DFT-r2SCAN gives Fe6SiB2 (Immm) a net magnetic moment of 1.5 μB/atom. DFT-r2SCAN gives CaZr2Rh3 (P4/mmm) a net magnetic moment of 0.0 μB/atom. r2SCAN+U predicts that CsO3 (P21/c) (remark: the magnetic order is undecided) has a net magnetic moment of 0.0 μB/atom. DFT-r2SCAN predicts that Cu3Zn (P-6m2) has a net magnetic moment of 0.0 μB/atom. rev-vdW-DF2 predicts that CuC2N3 (copper(I) dicyanamide) (Cmcm) has a net magnetic moment of 0.0 μB/atom. r2SCAN+rVV10 gives As4Se5 (P21) a net magnetic moment of 0.0 μB/atom. DFT-PBEsol predicts that Nb5Rh (Cmmm) has a net magnetic moment of 0.0 μB/atom. DFT-HSE06 gives Ba3AsP2 (P-62m) a net magnetic moment of 0.0 μB/atom.